Simulation summary

CoNi2Cu [R3m] was studied in PBE+D2, where its magnetization M equals 0.69 μ_B/atom.
BaHF [F-43m] was studied in LAK (remark: doubtful), where its hole effective mass mh* harmonically averaged over directions equals 7.518 mₑ.